Calculated properties

We ran r2SCAN+rVV10 on a freestanding (101)-oriented HfO2 thin film 8 cation layers thick, cut from the ferroelectric orthorhombic Pca2_1 phase (polar axis c, with 1 × (O replaced by 2 Cl) on each face per 36 Å² cell, faces named by its polarization as cut) (remark: not checked against measurements; the film left that phase as it relaxed, and what it became depends on the search) and found that its relative change in interlayer spacing from the bulk value for cation layers 1 and 2 (layer 1 at the positive face of the polarisation) is -16.7 %, its relative change in interlayer spacing from the bulk value for cation layers 2 and 3 (layer 1 at the positive face of the polarisation) is 14.6 %, its relative change in interlayer spacing from the bulk value for cation layers 3 and 4 (layer 1 at the positive face of the polarisation) is -13.5 %, its relative change in interlayer spacing from the bulk value for cation layers 4 and 5 (layer 1 at the positive face of the polarisation) is 13.0 %, its relative change in interlayer spacing from the bulk value for cation layers 5 and 6 (layer 1 at the positive face of the polarisation) is -13.5 % and its relative change in interlayer spacing from the bulk value for cation layers 6 and 7 (layer 1 at the positive face of the polarisation) is 14.6 %.
We ran r2SCAN+rVV10 on a free-standing (001) film of 6 cation layers cut from tetragonal (P42/nmc) ZrO2 (indexed on a 3.6 × 3.6 × 5.2 Å cell, with 1 × (3 O replaced by 2 N) on each face per 26 Å² cell) (remark: not checked against measurements; it may have no barrier to the lower form; only metastable) and found that its (d_1,2 − d_bulk)/d_bulk for cation planes numbered from the surface (mean over both sides of the slab) is -9.7 %, its (d_2,3 − d_bulk)/d_bulk for cation planes numbered from the surface (mean over both sides of the slab) is 0.0 % and its (d_3,4 − d_bulk)/d_bulk for cation planes numbered from the surface (mean over both sides of the slab) is -0.1 %.
We ran r2SCAN+rVV10 on a T-phase (P42/nmc) Hf0.5Zr0.5O2 (112) film with 8 layers of metal ions and vacuum on both sides (indexed on a 3.6 × 3.6 × 5.2 Å cell, Hf and Zr in alternate planes, with 1 H2O taken up on each face per 37 Å² cell) (remark: not checked against measurements; it may have no barrier to the lower form; sensitive to the arrangement of H; only metastable) and found that its cation layer 1–2 spacing change vs. bulk (layer 1 on the higher-E_vac side) is -8.3 %, its cation layer 2–3 spacing change vs. bulk (layer 1 on the higher-E_vac side) is 3.8 %, its cation layer 3–4 spacing change vs. bulk (layer 1 on the higher-E_vac side) is 0.5 %, its cation layer 4–5 spacing change vs. bulk (layer 1 on the higher-E_vac side) is -1.1 %, its cation layer 5–6 spacing change vs. bulk (layer 1 on the higher-E_vac side) is 0.5 % and its cation layer 6–7 spacing change vs. bulk (layer 1 on the higher-E_vac side) is 2.9 %.